Simulation summary

gaseous SnMe3(SiH3)⁻, doublet, anion of: trimethyl(silyl)tin by ωB97X-D3(BJ) (remark: the ion is at best metastable) → largest C-Sn-Si angle 154 degrees